First-principles data

formula  system  functional  remark  ΔG of the product complex vs. separated reactants (25 °C) [kJ mol⁻¹]
OH⁻-mediated Si–Ge bond scission in the SiGe model cluster SiH₂(GeH₃)-GeH₃ in water  no further explicit waters, etchant at 1 mol/L, associative path  LC-ωPBE-D3(BJ)/SMD//B3LYP-D4  this method missed its lab check; with so few waters the separated reactants lie too high, so the etchant seems too reactive  -68.1
HF₂⁻-mediated Sc–N bond scission in the ScN model cluster Sc(OH)F(H₂O)-NHSc(OH)₂(H₂O) in water  3 further explicit waters, etchant at 1 mol/L, a path on which the metal first binds the new group  ωB97M-V/SMD//B3LYP-D4  this method missed its lab check; includes the metal's uptake of water; the metal may hold too few waters; forms with a further bridge, which can be much lower, were left out  -214.7
aqueous Si-N bond scission in Si(NHSiH₃)₃-NH₂ (a cluster representing silicon nitride) by H₃PO₄ in the presence of H₃O⁺  3 further explicit waters, etchant at 1 mol/L, its parts already together, associative path  ωB97M-V/C-PCM//B3LYP-D4  this method missed its lab check  -85.2
OH⁻-induced rupture of the Si–H bond of SiH₂(OH)-H in aqueous media  3 further explicit waters, etchant at 1 mol/L, associative path  r2SCAN-D4/SMD//B3LYP-D4  this method missed its lab check  -96.8
the aqueous cleavage of the Ge-O bond of Ge(GeH3)(OH)2-OGeH3 (a cluster model of germanium's native oxide) by HF  3 further explicit waters, etchant at 1 mol/L, associative path  ωB97M-V/SMD//B3LYP-D4  this method missed its lab check  12.5
W-O cleavage by aqueous acetic acid in a WO₂(OH)-OWO₂OH cluster representing WO₃  3 further explicit waters, etchant at 1 mol/L, a path on which the metal first binds the new group  LC-ωPBE-D3(BJ)/SMD//B3LYP-D4  this method missed its lab check; includes the metal's uptake of water; the metal may hold too few waters; forms with a further bridge, which can be much lower, were left out  -21.4
hydrolytic Si–Cl bond cleavage by aqueous acid (H₃O⁺) in the Si(SiH₃)₃–Cl cluster model of halogen-etched Si  1 further explicit water, etchant at 1 mol/L, direct path with no adduct  DLPNO-CCSD(T)/CBS//B3LYP-D4 plus ωB97M-V/SMD solvation  this method missed its lab check; a structure keeps a stray imaginary mode; with so few waters the separated reactants lie too high, so the etchant seems too reactive  78.2
cleavage of the Si–O bond in the Ga silicate model cluster Si(OH)₃-OGa(OH)₂(H₂O) by aqueous HF  3 further explicit waters, etchant at 1 mol/L, associative path  PBE0-D3(BJ)/SMD//B3LYP-D4  this method missed its lab check; includes the metal's uptake of water; the metal may hold too few waters; forms with a further bridge, which can be much lower, were left out  -11.3
Ga(OH)₂(H₂O)–AsH₂ + H₃O⁺(aq) (Ga–As acid hydrolysis, GaAs cluster model)  1 further explicit water, etchant at 1 mol/L, hydrolysis  LC-ωPBE-D3(BJ)/SMD//B3LYP-D4  this method missed its lab check; includes the metal's uptake of water; the metal may hold too few waters; with so few waters the separated reactants lie too high, so the etchant seems too reactive  -7.0
F⁻-induced Si–Si bond scission in the silicon model cluster Si(OH)₃–SiF₃ in water  3 further explicit waters, etchant at 1 mol/L, associative path  ωB97M-V/SMD//B3LYP-D4  this method missed its lab check  -94.3
the aqueous cleavage of the Si-N bond of Si(OH)3-NHSi(NH2)3 (a cluster model of silicon nitride) by HF with H3O⁺  3 further explicit waters, etchant at 1 mol/L, its parts already together, associative path  ωB97M-V/SMD//B3LYP-D4  this method missed its lab check  -88.6
the aqueous cleavage of the Zn-O bond of Zn(OH)(H2O)2-OSn(OH)3 (a cluster model of an oxide of In, Ga, Zn or Sn, such as IGZO or ITO) by acid hydrolysis with H3O⁺  3 further explicit waters, etchant at 1 mol/L, hydrolysis  ωB97M-V/SMD//B3LYP-D4  this method missed its lab check; includes the metal's uptake of water; the metal may hold too few waters; forms with a further bridge, which can be much lower, were left out  -113.6
Si–Si bond rupture by HF in an aqueous medium for silicon modeled as Si(OH)₃-Si(OH)₃  3 further explicit waters, etchant at 1 mol/L, associative path  ωB97M-V/C-PCM//B3LYP-D4  this method missed its lab check  -138.4
the aqueous cleavage of the Si-N bond of Si(NHSiH3)(NH2)2-NH2 (a cluster model of silicon nitride) by HO2⁻ (keeping its O-O bond)  3 further explicit waters, etchant at 1 mol/L, associative path  ωB97M-V/SMD//B3LYP-D4  this method missed its lab check  -22.0
attack of aqueous OH⁻ that breaks the Si–Si bond of the Si cluster model SiH₃-SiH₃  1 further explicit water, etchant at 1 mol/L, associative path  DLPNO-CCSD(T)/CBS//B3LYP-D4 plus ωB97M-V/SMD solvation  this method missed its lab check; with so few waters the separated reactants lie too high, so the etchant seems too reactive  -86.7
aqueous-phase scission of the silicon–oxygen bond in SiF₃-OSiH₃ (a molecular model for SiO₂) by the F⁻ ion  6 further explicit waters, etchant at 1 mol/L, associative path  r2SCAN-D4/SMD//B3LYP-D4  this method missed its lab check  -34.2